formula; symmetry; case; theory; remark; E_surf [J m-2]
BS; R3m; (0001)-oriented surface; r²SCAN+rVV10; -; 0.15
CaLa2Te4; I-42d; (100)-oriented surface; r²SCAN+rVV10; -; 0.66
Cu2SiS3; Cmc21; (310)-oriented surface; r²SCAN+rVV10; -; 0.58
Fe3Ni4; I4/mmm; (103)-oriented surface; r²SCAN; -; 2.49
Mg7SiN6; Ibam; (010) surface; r²SCAN; -; 1.66
BeSiAsP; Cc; (110)-oriented surface; r²SCAN+rVV10; -; 1.32
Mg2ZnO3; Immm; (001)-oriented surface; r²SCAN+rVV10; -; 1.20
PaMnSi2; Cmcm; (061)-oriented surface; r²SCAN+rVV10; -; 1.69
Ca8HfTi7O24; I4/m; (114) surface; r²SCAN; -; 1.28
NbTe5; Cmcm; (010)-oriented surface; r²SCAN+rVV10; -; 0.15
Rh5Ga2As; Pbam; (201)-oriented surface; r²SCAN; -; 1.66
N6SO2; C2/c; (10-1) surface; r²SCAN+rVV10; -; 0.12
ordered Hg0.5Cd0.5S; I-42d; (102)-oriented surface; r²SCAN+rVV10; -; 0.47
Hg2CdS3; Cc; (13-3) surface; r²SCAN+rVV10; -; 0.44
Pt2Si; P-62m; (11-21)-oriented surface; r²SCAN; -; 1.44
CaMg15Te8S8; C2; (10-1)-oriented surface; r²SCAN; -; 0.65
BiZn8In7Al8O32; C2/m; (110) surface; r²SCAN; -; 1.29
Rh2Ge3; P63/mmc; (0001)-oriented surface; r²SCAN; -; 0.99
CaGe; Cmcm; (010) surface; r²SCAN+rVV10; -; 0.65
Y4TeS2; R-3m; (10-17)-oriented surface; r²SCAN; -; 0.65
NaAlTe2; I4/mcm; (110)-oriented surface; r²SCAN; may be polar; 0.68
HfZnAl; Imma; (110) surface; PBEsol; -; 2.04
D023 HfAl3; -; (001)-oriented surface; r²SCAN; -; 1.75
NaTl-type LiZn; Fd-3m; (111)-oriented surface; r²SCAN; -; 0.74